With GGA-PBEsol, we obtain for the MoIr3(111) surface in Pm-3m (11.1 Å film) a theoretical band-gap energy of 0.0 eV.
With r2SCAN meta-GGA, we obtain for the L12 Pt3Mn(111) surface (9.1 Å film) (remark: doubtful) an electronic density of states near the Fermi level (within about 0.2 eV) of 0.854 states/eV per atom.
With DFT-LDA, we obtain for the PbSnSSe(11-20) surface in R3m (4.2 Å film) a CBM depth below vacuum of 3.7 eV.
Calculations on KFe2As2 in I4/mmm with GGA-PBE yield a mean atomic volume of 20 Å3/atom.
Calculations on the Ni3In2Bi2(110) surface in C2/m (11.9 Å film) with GGA-PBEsol yield an electronic density of states near the Fermi level (within about 0.2 eV) of 0.583 states/eV per atom.
Calculations on a sheet of CdI2 in R3m (2 layers) with PBE+D3(BJ) yield a mean nearest-neighbor separation of 3.003 Å, a z_max − z_min of the atomic positions of 10.34 Å and an average interlayer distance d of 6.861 Å.
With GGA-PBEsol, we obtain for the AuCuAl4(100) surface in I422 (9.2 Å film) a WF of 4.2 eV.
With HSEsol, we obtain for Pb substituting for In (site 1 of 3) in In7PAs6 in R3 (1 in 14) (remark: doubtful) a cell spin magnetic moment of 0.247 Bohr magnetons and a largest atomic spin magnetic moment of 0.024 Bohr magnetons.
Calculations on In2PAs in R3m with GGA-PBE yield an a of 4.293 Å, a unit-cell edge length c of 21.05 Å, a crystal density of 4.976 g/cm3, a mean nearest-neighbor separation of 2.607 Å and a shortest interatomic distance of 2.584 Å.
With GGA-PBE, we obtain for ScGa3O6 in R3 (remark: doubtful) a direction-averaged hole mass mh (harmonic mean) of 1.957 m0.
Calculations on a (100)-oriented slab of Mg2Ge3O8 (about 10 Å thick (on the ordered crystal's own axes), with Sn for the outermost Mg) with HSE06@PBE yield a CBM depth below vacuum of 2.3 eV.
With DFT-LDA, we obtain for nickel-site aluminum (Al_{Ni}) in PdNi in R-3m (25% Al) (remark: doubtful) an electronic density of states near the Fermi level (within about 0.4 eV) of 1.122 states/eV per atom and a spin polarization near the Fermi level of -26.26 %.
With rVV10, we obtain for Al7SnSe6S2 in Cm (middle pair) a theoretical largest eigenvalue gap in the neighborhood of the Fermi level of 0.880 eV and a theoretical electronic gap between occupied and empty levels of 0.000 eV.
Calculations on an atomically thin sheet of ordered Sn0.75Ge0.25O in I4mm (1 layer) with rev-vdW-DF2 yield a mean nearest-neighbor separation of 2.152 Å, a z_max − z_min of the atomic positions of 2.425 Å and an a of 5.303 Å.
Calculations on the Li2VAlO4(100) surface in Pmmn (6.0 Å film) with GGA-PBEsol yield a largest atomic spin magnetic moment of 1.382 Bohr magnetons.
With GGA-PBEsol, we obtain for LiAc4HgGe2 in R-3m an electronic density of states near the Fermi level (within about 0.4 eV) of 0.845 states/eV per atom.
With GGA-PBE, we obtain for a neutral oxygen vacancy defect (v_{O}) (next to 3 Be and 1 Mg) in BeMgO2 in P3m1 (36-atom cell) an average outward breathing displacement of the defect's nearest neighbours of 0.133 Å and a greatest distance moved by any host atom of 0.274 Å.
With PET-OMat-S (machine-learned potential), we obtain for the ordered PbSe0.75Te0.25(100) surface in C2/m (7.1 Å film) a surface energy per unit area of 0.5 J/m^2.
Calculations on the (001) surface of TiTaSi4 in P2/c (4.1 Å film) with GGA-PBEsol yield a surface energy per unit area of 2.5 J/m^2.
With DFT-LDA, we obtain for the ordered Zr0.5Ti0.5Si(010) surface in Pmc21 (10.3 Å film) a WF of 3.6 eV.
With PBE+D3(BJ), we obtain for the (11-20) surface of Mg2CdZnO4 in P3m1 (8.2 Å film) a theoretical band-gap energy of 1.7 eV.
With r2SCAN meta-GGA, we obtain for the PdNiZn2(110) surface in Pmmm (4.3 Å film) (remark: doubtful: it includes the strain energy of another functional's geometry) a surface energy per unit area of 1.5 J/m^2.
When AgInSe2 (I-42d) is measured, a = 6.102, c = 11.69 Å (chalcopyrite, 298 K). Calculations on chalcopyrite AgInSe2 with r2SCAN meta-GGA yield an a of 6.151 Å and a unit-cell edge length c of 11.88 Å.
With GGA-PBEsol, we obtain for Sn2SiHfO8 in Pmmm a theoretical band-gap energy of 1.6 eV.
With PET-OMat-S (machine-learned potential), we obtain for ordered Mg0.2Zn0.8S in R3m an elastic stiffness constant C44 of 25.11 GPa.
Calculations on the (0001) surface of beta-Ge3N4 in P63/m (7.7 Å film) with LAK (remark: doubtful: it includes the strain energy of another functional's geometry) yield a surface energy per unit area of 2.3 J/m^2.
With DFT-LDA, we obtain for chlorine-site selenium (Se_{Cl}) in alpha-CsCl (1 in 16) a cell spin magnetic moment of 1 Bohr magnetons and a largest atomic spin magnetic moment of 0.840 Bohr magnetons.
With r2SCAN meta-GGA, we obtain for a neutral oxygen vacancy defect (v_{O}) (next to 1 Sn and 1 Ti) in Ba2TiSnO6 in Amm2 (40-atom cell, from the pure elements) a formation energy of 4.7 eV.
With DFT-LDA, we obtain for WMo3SeSTe6 in Pm (remark: doubtful: it includes the strain energy of another functional's geometry) a heat of formation of -0.3 eV per atom.
In the lab, CdTe (phase not stated) shows an ionisation energy of 5.78 eV (photothreshold). With PW91, we obtain for the wurtzite CdTe(10-10) surface in P63mc (16.2 Å film) an IP of 5.4 eV.
With PET-OMat-S (machine-learned potential), we obtain for Fe3RuZn2Ge2 in I4mm a bulk modulus B of 127 GPa.
Calculations on the WCrN2(110) surface in I4mm (7.8 Å film) with DFT-LDA (remark: doubtful: it includes the strain energy of another functional's geometry) yield a surface energy per unit area of 2.0 J/m^2.